Calculated properties

freestanding 10-cation-layer (010) slab cleaved from bulk C2/m β-Ga₂O₃, top and bottom surfaces each with 2 × (3 O removed, 2 N put in their place) per 69 Å² in-plane cell, indices in the 12.2 × 3.0 × 5.8 Å basis by r²SCAN+rVV10 (remark: not checked against measurements; it may have no barrier to the lower form; only metastable) => average Bader charge on the cations of cation plane 7, counting from the surface of higher vacuum energy 1.96 e, average Bader charge on the cations of cation plane 8, counting from the surface of higher vacuum energy 1.89 e, average Bader charge on the cations of cation plane 9, counting from the surface of higher vacuum energy 1.81 e, average Bader charge on the cations of cation plane 10, counting from the surface of higher vacuum energy 1.71 e